{"formula": "Al6 Cu1 Pt1 Rh1", "sg": "P4mm", "xc": "MACE-MPA-0 (machine-learned potential)", "elastic constant C44 [GPa]": 46.97, "Poisson's ratio from the Hill-averaged bulk and shear moduli": 0.316, "longitudinal sound speed in the polycrystalline material [km s⁻¹]": 5.703, "speed of sound (shear waves, polycrystal) [km s⁻¹]": 2.959, "θD^el [K]": 383.5}
{"formula": "trirutile-type magnesium tantalate", "case": "-4.5% biaxial strain in the (001) plane", "xc": "DFT-HSE06", "unit-cell edge length a [Å]": 4.510, "lattice parameter c [Å]": 9.487, "crystallographic density Dx [g/cm3]": 8.298, "nearest-neighbor distance averaged over all atoms [Å]": 1.939, "min. O–1NN distance [Å]": 1.927, "longest O–neighbour distance in the first coordination sphere [Å]": 2.089, "observed": "unstrained MgTa2O6 (trirutile, P42/mnm): a = 4.719, c = 9.2 Å"}
{"formula": "Pd3 Sn7", "sg": "Im3̄m", "xc": "DFT-PBEsol", "volume per atom [Å³ per atom]": 22.1}
{"formula": "C4 Hf1 Ti5", "sg": "P3m1", "xc": "r2SCAN+D3(BJ)-ATM", "near-Fermi-level density of states (DOS, window half-width ≈ 0.2 eV) [states/eV per atom]": 0.293}
{"formula": "Ge3 Se5 Sn3 Te1", "sg": "P4mm", "case": "+0.8% biaxial strain in the (001) plane", "xc": "DFT-HSE06", "strain perpendicular to the (001) plane [%]": -0.104}
{"formula": "Cu2 Ga1 In1 Se4", "sg": "I4̄", "xc": "DFT (LDA)", "compression modulus [GPa]": 33}
{"formula": "HgTa2O6", "sg": "P42/mnm", "xc": "DFT-HSE06", "calculated direct band gap [eV]": 3.962}
{"formula": "Ba6 Ni5 O15", "sg": "R32", "case": "+2% biaxial strain in the (10-10) plane", "xc": "DFT-HSE06", "maximum site-projected spin moment [Bohr magnetons]": 1.703}